## CaZn2P2 (No. 164), +3% (0001) biaxial strain, out-of-plane dimension fixed
PBEsol+D3(BJ) results
theoretical smallest valence-to-conduction band gap at the same k-point: 0.646 eV

## TiAuGa (No. 216)
HSE06 hybrid DFT results
theoretical smallest valence-to-conduction band gap at the same k-point: 1.381 eV

## ordered Mg0.25Cd0.75S (No. 160)
DD-RSH-CAM results
theoretical smallest valence-to-conduction band gap at the same k-point: 3.231 eV

## Cd2AsI (No. 122), P = 3 GPa
vdW-DF3-opt2 results
theoretical smallest valence-to-conduction band gap at the same k-point: 0.583 eV

## ScAt3 (No. 63)
DD-r2SCANH results
theoretical smallest valence-to-conduction band gap at the same k-point: 2.471 eV

## Pb2AlNbO6 (Fm-3m)
SOGGA results
theoretical smallest valence-to-conduction band gap at the same k-point: 2.541 eV

## RbBaBi (No. 194)
HSEsol results
theoretical smallest valence-to-conduction band gap at the same k-point: 0.467 eV
hole effective mass (harmonic mean over directions): 0.119 mₑ

## ordered AlP0.75As0.25 (No. 160), -0.5% biaxial strain parallel to (0001)
r2SCAN+D3(BJ) results
theoretical smallest valence-to-conduction band gap at the same k-point: 2.598 eV

## Rb2AuH5 (I4mm)
HSE06 hybrid DFT results
theoretical smallest valence-to-conduction band gap at the same k-point: 2.585 eV

## SrPdH4 (No. 71)
HSE06 hybrid DFT results
theoretical smallest valence-to-conduction band gap at the same k-point: 3.292 eV
hole effective mass (harmonic mean over directions): 0.613 mₑ
polycrystalline shear modulus in the Voigt-Reuss-Hill approximation: 16.14 GPa
Hill Young's modulus EH: 42.29 GPa
Poisson's ratio from the Hill-averaged bulk and shear moduli: 0.310
longitudinal wave speed cL in a polycrystal: 3.650 km/s

## SnSi5 (No. 119), under uniaxial strain of +3% in the [001] direction, other dimensions fixed
DFT-LDA results
theoretical smallest valence-to-conduction band gap at the same k-point: 0.360 eV

## NaIrTe2 (P63/mmc), -1.5% biaxial strain in the (0001) plane
GLLB-SC results
theoretical smallest valence-to-conduction band gap at the same k-point: 1.354 eV